1. Ta2VN3 in R32: DFT (LDA) shear modulus (Hill average) 257.2 GPa, Young's modulus (Hill average) 628.5 GPa, elastic constant C11 670.2 GPa, elastic constant C12 235.6 GPa, elastic constant C13 170.2 GPa, elastic constant C33 910.1 GPa
2. trigonal HfZrTi$_2$S$_8$ in P3m1, #156, (0001) plane strained biaxially by +4.5%: PET-MAD-S 1.6+D3(BJ) (machine-learned potential) energy relative to the unstrained cell 39.70 meV/atom, mean in-plane stress, positive in tension 6.281 GPa